Computed values

crystal  space group  case  method  remark  surface formation energy [J m-2]
tetragonal Li2MgSiSe4(110) surface  I-4  -  r2SCAN  -  0.6
HfSnO3  R-3  (0001) surface  r2SCAN  -  0.0
orthorhombic TiTa3Si2(131) surface  Cmmm  -  r2SCAN  -  2.7
orthorhombic Ta2ReFeAl2(001) surface  Cmcm  -  r2SCAN  -  2.6
tetragonal ordered KTa0.5Nb0.5O3(210) surface  P4/mmm  -  r2SCAN  -  1.2
rhombohedral Sr3GeN3(12-32) surface  R-3  -  r2SCAN  -  0.7
Mg3NiGa3  C2/m  (010) surface, no spin  r2SCAN  perhaps lowered by a distortion  1.0
tetragonal Mg8PtCd7Sn16P32(112) surface  P-4  -  r2SCAN  may be polar  0.8